First-principles data

β-carborundum, C-site W
functional: DD-RSH-CAM
shortest W–Si separation, defect charge 0: 2.23 Å
off-center displacement of W (charge state 0): 1.06 Å